First-principles data

Compound	Symmetry	Theory	Remark	Formation energy from the elements [eV/atom]
MgPb2I6	C2/m	PET-MAD-S 1.6+D3(BJ) (machine-learned potential)	-	-1.14
InB2N2P	P3m1	rVV10	-	0.17
Ga3Cu2La	P6/mmm	DFT (PBEsol)	-	-0.46
Sn2PbZnP3Sb	P1	BEEF-vdW	-	0.02
Al4Ru5IrMo2	I4/mmm	DFT-LDA	doubtful: it includes the strain energy of another functional's geometry	-0.51
Pt3SiGe4	R3m	DFT (PBEsol)	-	-0.07
PtSn2NbS8	P2/m	rVV10	-	-0.59
Al2GaB2P5	R3m	TPSS	doubtful: it includes the strain energy of another functional's geometry	-0.26
TlOsOCl4	C2/m	r2SCAN+rVV10	-	-0.98
RhLaBN	P4/nmm	optPBE-vdW	-	-1.20
CaB2SnO6	R-3c	DFT (r2SCAN)	-	-2.62
Sn3Si2Ge2C3	Cm	DFT (r2SCAN)	-	0.48
Ta2La4Na2S11O	P1	BEEF-vdW	doubtful: it includes the strain energy of another functional's geometry	-1.82
CuNiAg2	P4/mmm	hybrid DFT (HSE06)	doubtful: it includes the strain energy of another functional's geometry	0.23
Cu2GeS2Se	Imm2	DFT-LDA	-	-0.33
MgBa2S2I2	I4/mmm	LAK	-	-2.13